Computed values

Zn substituting for Ag in Ag2CdSnS4 [Pmn21] (1 in 8) was studied in r2SCAN+SOC (remark: doubtful: it includes the strain energy of another functional's geometry), where its substitution energy equals -0.28 eV. Within rMS-RPBEl, an Al atom occupying a Co lattice site (6-fold site) in cubic Co7Zr4Ge6 [Im-3m, No. 229] (1 in every 14 substituted) (remark: doubtful: it includes the strain energy of another functional's geometry) is found to have a substitution energy of 1.80 eV. A Sb atom occupying a Mo lattice site in tetragonal MoHfO4 [I4_1/amd, No. 141] (1 in every 4 substituted) was studied in DFT-PBEsol, where its substitution energy equals 1.49 eV. A Sb atom occupying a Se lattice site (site 2 of 3) in triclinic ordered ReS0.5Se1.5 [P-1, No. 2] (1 in every 18 substituted) was studied in PET-OMat-S+D3(BJ) (machine-learned potential), where its substitution energy equals 1.49 eV. A Sb atom occupying a Bi lattice site in rhombohedral BiFeO3 (bismuth iron oxide) [R-3, No. 148] (1 in every 8 substituted) was studied in DFT-r2SCAN (remark: doubtful: it includes the strain energy of another functional's geometry), where its substitution energy equals -0.68 eV. Within DFT-HSE06, Au substituting for In in Ti3In [Pm-3m] (1 in 8) is found to have a substitution energy of -0.40 eV. Within DFT-r2SCAN, a Mn atom occupying a Mg lattice site (site 1 of 2) in trigonal Mg2SiO4 (dimagnesium silicate) [P-3m1, No. 164] (1 in every 12 substituted) is found to have a substitution energy of 2.04 eV. An In atom occupying a Sb lattice site in rhombohedral Pt2PdSb2 [R-3m, No. 166] (1 in every 14 substituted) was studied in optB88-vdW (remark: doubtful: it includes the strain energy of another functional's geometry), where its substitution energy equals 0.14 eV. A Hg atom occupying a Cd lattice site (site 1 of 2) in monoclinic Zn3Cd2MgO6 [Pm, No. 6] (1 in every 4 substituted) was studied in MACE-MPA-0+D3(BJ) (machine-learned potential), where its substitution energy equals 1.65 eV. Within DFT-r2SCAN, a Te atom occupying an I lattice site in tetragonal CaCs2Cl2I2 [I4/mmm, No. 139] (1 in every 10 substituted) is found to have a substitution energy of 2.70 eV. Within DFT-HSE06, Bi substituting for S (5-fold site) in BaLaAgS3 [Cmcm] (1 in 18) (remark: doubtful: it includes the strain energy of another functional's geometry) is found to have a substitution energy of 3.41 eV. A Cl atom occupying a Se lattice site (site 2 of 2) in orthorhombic SeS (selenium monosulfide) [P2_12_12_1, No. 19] (1 in every 16 substituted) was studied in r2SCAN+D3(BJ), where its substitution energy equals 0.30 eV. Within PET-OMat-S (machine-learned potential), a Pt atom occupying a Ni lattice site in tetragonal NiGe (nickel monogermanide) [P4/nmm, No. 129] (1 in every 16 substituted) is found to have a substitution energy of -0.14 eV. Y substituting for Pt in half-Heusler TiPtGe [F-43m] (1 in 8) was studied in PET-OMat-S+D3(BJ) (machine-learned potential), where its substitution energy equals 5.80 eV. In substituting for Zn (site 1 of 4) in Cd2Zn4S3Se3 [Pm] (1 in 8) was studied in vdW-DF2 (remark: doubtful: it includes the strain energy of another functional's geometry), where its substitution energy equals 1.11 eV. Within SevenNet-0 (machine-learned potential), Ni substituting for Ru (site 1 of 2) in TiTaRu2 [Cmmm] (1 in 12) is found to have a substitution energy of 0.91 eV. Pb substituting for Si in Pd5Si [Cmcm] (1 in 6) was studied in DFT (LDA) (remark: doubtful: it includes the strain energy of another functional's geometry), where its substitution energy equals 2.79 eV. Within vdW-DF-cx, Zn substituting for Cu in AuCuIn [I4mm] (1 in 9) (remark: doubtful: it includes the strain energy of another functional's geometry) is found to have a substitution energy of -0.12 eV. Sn substituting for Sb in CdSbP [C2] (1 in 8) was studied in DFT-PBEsol, where its substitution energy equals 0.51 eV. A Ga atom occupying a Si lattice site in monoclinic Ba2SiS4 (barium orthothiosilicate) [P2_1/m, No. 11] (1 in every 4 substituted) was studied in PET-OMat-S (machine-learned potential), where its substitution energy equals 1.41 eV. A Sb atom occupying a Sn lattice site in NiAs-type CuSn (1 in every 16 substituted) was studied in DFT-HSE06, where its substitution energy equals 0.04 eV. Within MACE-MPA-0 (machine-learned potential), a Fe atom occupying a Ni lattice site in orthorhombic NiSr2Si3 [Pmm2, No. 25] (1 in every 4 substituted) is found to have a substitution energy of 1.00 eV. Within DFT (LDA), an As atom occupying a Se lattice site in tetragonal ordered PbSe0.5S0.5 [P4/mmm, No. 123] ((001)-oriented, in-plane biaxial strain of +0.75%, 1 of 8 sites doped) (remark: doubtful: it includes the strain energy of another functional's geometry) is found to have a substitution energy of 1.50 eV. Within vdW-DF2, a Pb atom occupying a Si lattice site (3-fold site) in monoclinic FeSc2Si2 [C2/m, No. 12] (1 in every 12 substituted) (remark: doubtful: it includes the strain energy of another functional's geometry) is found to have a substitution energy of 2.68 eV. Within vdW-DF-cx, a Se atom occupying a S lattice site in tetragonal Ti5S4 [I4/m, No. 87] (1 in every 12 substituted) (remark: doubtful: it includes the strain energy of another functional's geometry) is found to have a substitution energy of 0.77 eV. Within DFT-r2SCAN, a Cr atom occupying a Mn lattice site (7-fold site) in orthorhombic MnSe (manganese monoselenide) [Pmm2, No. 25] (1 in every 12 substituted) is found to have a substitution energy of 0.58 eV. Within rMS-RPBEl, a Pt atom occupying a Sn lattice site in stannite-type SnHgCu2S4 (1 in every 5 substituted) (remark: doubtful: it includes the strain energy of another functional's geometry) is found to have a substitution energy of 1.67 eV. A Sb atom occupying a Sn lattice site (11-fold site) in tetragonal Sn5RhLa [P4/mmm, No. 123] (1 in every 20 substituted) was studied in DFT-HSE06 (remark: doubtful: it includes the strain energy of another functional's geometry), where its substitution energy equals 0.06 eV. A Ga atom occupying a Cd lattice site in chalcopyrite cadmium tin diarsenide (1 in every 8 substituted) was studied in DFT-HSE06 (remark: doubtful), where its substitution energy equals 0.47 eV. A P atom occupying a Se lattice site (site 4 of 4) in trigonal Ga3Se2S [P3m1, No. 156] (1 in every 12 substituted) was studied in PET-OMat-S (machine-learned potential) (remark: doubtful: it includes the strain energy of another functional's geometry), where its substitution energy equals 1.47 eV. A Sb atom occupying a Ti lattice site in tetragonal Ti2C (dititanium carbide) [I4_1/amd, No. 141] (1 in every 16 substituted) was studied in SevenNet-0 (machine-learned potential), where its substitution energy equals 1.56 eV. Within r2SCAN+SOC, Lu substituting for Sc in ScCu6Si2 [P4/mmm] (1 in 4) (remark: doubtful: it includes the strain energy of another functional's geometry) is found to have a substitution energy of -0.19 eV.